Within HSE06 on r2SCAN+rVV10 geometries, tetragonal HfO2:Y,V (P42/nmc, 9.38% Y and 9.38% V relative to all cations) (stress-free, one quasi-random Hf26Y3V3O64 cell) (remark: not checked against measurements) is found to have a highest occupied state relative to that of the ferroelectric Pca2_1 phase (anion alignment) of 0.07 eV and a conduction band minimum relative to that of the polar Pca21 phase (aligned at the anions) of 0.25 eV.

(Ca, W) co-doped monoclinic Hf0.5Zr0.5O2 (P21/c) with 3.12% Ca and 3.12% W on the cation sites (stress-free, one quasi-random Hf15Zr15CaWO64 cell) was studied in HSE06 on r2SCAN+rVV10 geometries (remark: not checked against measurements), where its highest occupied state relative to that of the ferroelectric Pca2_1 phase (anion alignment) equals 0.00 eV and its conduction band minimum relative to that of the polar Pca21 phase (aligned at the anions) equals -0.15 eV.

(Y, W) co-doped monoclinic HfO2 (P21/c) with 6.25% Y and 3.12% W on the cation sites (stress-free, one quasi-random Hf29Y2WO64 cell) was studied in HSE06 on r2SCAN+rVV10 geometries (remark: not checked against measurements), where its highest occupied state relative to that of the ferroelectric Pca2_1 phase (anion alignment) equals 0.03 eV and its conduction band minimum relative to that of the polar Pca21 phase (aligned at the anions) equals -0.07 eV.

Within HSE06 on r2SCAN+rVV10 geometries, antipolar orthorhombic (Pbca) Hf0.5Zr0.5O2 with S on 6.25% of the anion sites (stress-free, one quasi-random Hf16Zr16O60S4 cell) (remark: not checked against measurements) is found to have a highest occupied state relative to that of the ferroelectric Pca2_1 phase (anion alignment) of 0.21 eV and a conduction band minimum relative to that of the polar Pca21 phase (aligned at the anions) of -0.02 eV.

Within HSE06 on r2SCAN+rVV10 geometries, anion-site S-doped P21/c monoclinic ZrO2 at 1.56% of anion sites (stress-free, Zr32O63S cell) (remark: not checked against measurements) is found to have a highest occupied state relative to that of the ferroelectric Pca2_1 phase (anion alignment) of 0.00 eV and a conduction band minimum relative to that of the polar Pca21 phase (aligned at the anions) of -0.15 eV.

Within HSE06 on r2SCAN+rVV10 geometries, antipolar orthorhombic (Pbca) Hf0.25Zr0.75O2 doped with 12.5 cat.% Al, charge-compensated by oxygen vacancies on 3.12% of the O sites (stress-free, one quasi-random Zr21Hf7Al4O62 cell) (remark: not checked against measurements; a more distorted form of the stress-free polar phase is lower) is found to have a highest occupied state relative to that of the ferroelectric Pca2_1 phase (anion alignment) of 0.05 eV and a conduction band minimum relative to that of the polar Pca21 phase (aligned at the anions) of 0.01 eV.

Within HSE06 on r2SCAN+rVV10 geometries, tetragonal HfO2:Sc,W (P42/nmc, 6.25% Sc and 3.12% W relative to all cations) (stress-free, one quasi-random Hf29Sc2WO64 cell) (remark: not checked against measurements) is found to have a highest occupied state relative to that of the ferroelectric Pca2_1 phase (anion alignment) of -0.14 eV and a conduction band minimum relative to that of the polar Pca21 phase (aligned at the anions) of 0.17 eV.

Within HSE06 on r2SCAN+rVV10 geometries, (Y, W) co-doped monoclinic Hf0.5Zr0.5O2 (P21/c) with 6.25% Y and 3.12% W on the cation sites (stress-free, one quasi-random Zr15Hf14Y2WO64 cell) (remark: not checked against measurements) is found to have a highest occupied state relative to that of the ferroelectric Pca2_1 phase (anion alignment) of 0.01 eV and a conduction band minimum relative to that of the polar Pca21 phase (aligned at the anions) of -0.09 eV.

Within HSE06 on r2SCAN+rVV10 geometries, the antipolar Pbca phase of Hf0.5Zr0.5O2 with La and P substituted on 6.25% and 6.25% of the cation sites, respectively (stress-free, one quasi-random Hf14Zr14La2P2O64 cell) (remark: not checked against measurements; the polar phase is strongly distorted; a more distorted form of the stress-free polar phase is lower) is found to have a highest occupied state relative to that of the ferroelectric Pca2_1 phase (anion alignment) of 0.18 eV and a conduction band minimum relative to that of the polar Pca21 phase (aligned at the anions) of 0.02 eV.